First-principles data

crystal	case	functional	remark	average absolute ¹⁷O quadrupole coupling constant C_Q for 8 sites [MHz]	min abs(C_Q) of ¹⁷O over 8 sites [MHz]	max abs(C_Q) of ¹⁷O over 8 sites [MHz]	¹⁷O C_Q magnitude std. dev. (1σ, 8 sites) [MHz]
low-density amorphous structure of InGaZnO4 at 5.24 grams per cubic centimetre	hydroxyl's O at an O vacancy holding two H (charge +2)	r2SCAN	such values missed their lab check; a learned potential made the glass; some sites include a lasting rearrangement of the glass	6.18	3.79	7.70	1.19